DFT results

r2SCAN ΔSCF run on In-Ga-Zn oxide (amorphous, 5:1:3 metal atomic ratio), Zn atom (neighbours O at 1.99, 2.07, 2.21 and 2.22 Å; H at 1.67 Å; nearest metal Zn at 3.06 Å; 1.67 Å from the defect) at an O vacancy holding one H (charge -1; as H on metal; the missing O was bonded to 2 In, 1 Ga and 1 Zn; nearest metals Ga at 1.8 Å, In at 2.1 Å, In at 2.2 Å, Zn at 2.2 Å and In at 3.5 Å) (remark: not checked against measurements; a learned potential made the glass; it may ionize in a larger cell; metals trap two of the electrons, and in HSE06 such forms are almost never as stable as charge +1; without the cell's charged background, about 0.2 eV higher per unit of positive charge) finished: Zn 2p core-level binding energy shift relative to the Zn average in the defect-free film = -0.32 eV
RPBE + harmonic transition-state theory on rescaled r2SCAN geometries and vibrations run on ScAl in Pm-3m, B migration by the interstitial mechanism, under 1 bar each of B2H6 and H2, as if the solution stayed dilute and no compound formed (remark: not checked against measurements; the whole cell distorts at a saddle, so it may depend much on the cell's size) finished: common logarithm of the permeability coefficient in atoms per metre per second at 100 °C = 7.0
hybrid DFT (HSE06) run on monoclinic zirconium(IV) oxide in P2₁/c, No. 14, gallium substituting for zirconium next to niobium substituting for zirconium, charge -1, spin 1/2, about C1 symmetry, nucleus: Zr with 7 O at 2.06 to 2.27 Å, 3.43 Å from the atom with the most spin (remark: hardly checked against measurements for such a metal; the isotropic part is numerically unsure by about 3 MHz; the isotropic part lacks core polarization) finished: ⁹¹Zr isotropic hyperfine coupling constant = -11.8 MHz
RPBE ΔSCF on r2SCAN+rVV10 geometries run on clean W(110) surface, N atom (bonded to 2 C and Hf, and to W of the surface) of intact adsorbed HfCp(NMe2)3, θ = 0.88 nm⁻² (remark: not checked against measurements; partly dissociated, with a bond stretched by over 18%) finished: core-level N 1s binding-energy shift (relative to N bonded to 2 C and Hf in gaseous HfCp(NMe2)3, a mean over 3 such atoms, after adding the adsorbate-free surface's work function) = 0.38 eV